DFT results

Formula; Space group; System; Method; Remark; Result
tetragonal Mn-Fe-Ni compound MnFe2Ni; P4mm; copper replacing nickel (Cu_{Ni}), 1 in 9; DFT (r2SCAN); -; "density of states N(E) averaged over approximately EF ± 0.4 eV 0.790 states/eV per atom; spin polarisation in the vicinity of the Fermi level -15.74 %; maximum atom-resolved spin moment 3.131 μB"
trigonal TiPt2Se3Te3; P3m1; neutral platinum vacancy (V_{Pt}) (next to 3 Se and 3 Te), 36-atom cell; r2SCAN+D3(BJ); doubtful; "density of states N(E) averaged over approximately EF ± 0.4 eV 0.436 states/eV per atom; maximum atom-resolved spin moment 0.490 μB"
Ir3Co; P-6m2; Ru substituting for Co, 1 in 9; DFT-PBEsol; -; "density of states N(E) averaged over approximately EF ± 0.4 eV 1.168 states/eV per atom; spin polarisation in the vicinity of the Fermi level 0.98 %; total spin moment per cell 14.04 μB; maximum atom-resolved spin moment 1.683 μB"
monoclinic tungsten phosphide WP4; C2/c; -; hybrid DFT (HSE06); -; density of states N(E) averaged over approximately EF ± 0.4 eV 0.066 states/eV per atom
rhombohedral Ba-Cu compound BaCu; R-3m; strontium replacing barium (Sr_{Ba}), 1 in 14; hybrid DFT (HSE06); -; density of states N(E) averaged over approximately EF ± 0.4 eV 0.627 states/eV per atom
cubic Pd-Al-Ga compound Pd8Al7Ga; Fd-3m; far pair; DFT (LDA); -; density of states N(E) averaged over approximately EF ± 0.4 eV 0.335 states/eV per atom
trigonal Mg-Ir-Bi compound Mg6IrBi2; P31m; silver replacing iridium (Ag_{Ir}), 1 in 6; hybrid DFT (HSE06); -; density of states N(E) averaged over approximately EF ± 0.4 eV 0.195 states/eV per atom
orthorhombic scandium indium sulfide ScIn2S4; Imma; neutral scandium interstitial (Sc_{i}), 28-atom cell; DFT (r2SCAN); -; density of states N(E) averaged over approximately EF ± 0.4 eV 0.224 states/eV per atom
ZrMoO4; Cmmm; neutral Zr vacancy, 24-atom cell; DFT-PBEsol; -; "density of states N(E) averaged over approximately EF ± 0.4 eV 0.254 states/eV per atom; spin polarisation in the vicinity of the Fermi level 44.64 %; total spin moment per cell 3.975 μB; maximum atom-resolved spin moment 0.624 μB"
L12 TaIr3; Pm-3m; bismuth replacing tantalum (Bi_{Ta}), 1 in 8; DFT (LDA); -; density of states N(E) averaged over approximately EF ± 0.4 eV 0.479 states/eV per atom
hexagonal nickel germanide Ni2Ge; P-62m; -; hybrid DFT (HSE06); -; density of states N(E) averaged over approximately EF ± 0.4 eV 0.254 states/eV per atom
tetragonal Pt-Pd compound Pt2Pd; I4/mmm; neutral palladium vacancy (V_{Pd}), 27-atom cell; DFT-PBEsol; -; density of states N(E) averaged over approximately EF ± 0.4 eV 1.484 states/eV per atom
rhombohedral Sc-Ru-Cu-Ga compound Sc4RuCu2Ga; R-3m; -; r2SCAN+SOC; -; density of states N(E) averaged over approximately EF ± 0.4 eV 0.555 states/eV per atom
orthorhombic strontium zirconium nitride SrZrN2; Imma; -; optB86b-vdW; -; density of states N(E) averaged over approximately EF ± 0.4 eV 0.222 states/eV per atom
tetragonal barium ruthenium rhodium phosphide BaRuRhP2; I-4m2; neutral interstitial boron (B_{i}), 25-atom cell; SOGGA; -; density of states N(E) averaged over approximately EF ± 0.4 eV 0.338 states/eV per atom
Ga2AlN2As; P3m1; -; hybrid DFT (HSE06); -; density of states N(E) averaged over approximately EF ± 0.4 eV 0.079 states/eV per atom